N vacancy near the interface of SiO2 on the polar faces of Al0.25Ga0.75N, depth 3.2 Å in Al0.25Ga0.75N, interface 2 = N-polar (000-1) Al0.25Ga0.75N meeting SiO2, 2 Al + 2 Ga nearest neighbours by DFT-HSE06 (remark: one site in one model; this method missed its lab check) => isotropic 69Ga hyperfine parameter at the most spin-polarized atom in charge state 0 1352.3 MHz